[r2SCAN on HSE06 geometries] diamond cubic silicon, hafnium interstitial, charge 0, spin 1, about C3v symmetry, nucleus: Si with 4 Si at 2.34 to 2.46 Å and 1 Hf at 2.77 Å, 2.77 Å from the atom with the most spin, mean of 3 alike (remark: the ground state is unsure; sensitive to the k-mesh): net spin on the atom (in its Voronoi cell) = 0.123 electrons
[DD-PBE0 on HSE06 geometries] m-hafnium oxide, zirconium replacing hafnium, charge -1, spin 1/2, about C1 symmetry, nucleus: Hf with 7 O at 2.06 to 2.25 Å, 3.41 Å from the atom with the most spin: net spin on the atom (in its Voronoi cell) = 0.028 electrons
[PBEsol on HSE06 geometries] 3C-SiC (F-43m), vacancy of C next to a vacancy of C, 3C polytype, charge +1, spin 1/2, about Cs symmetry, nucleus: Si with 3 C at 1.87 to 1.91 Å and 1 Si at 2.63 Å, with the most spin, mean of 2 alike: net spin on the atom (in its Voronoi cell) = 0.169 electrons